Computed values

compound & symmetry & theory & computed smallest direct gap [eV] \\
\hline
Al1 K1 O6 Zr2 & #38 & DFT-LDA & 3.368 \\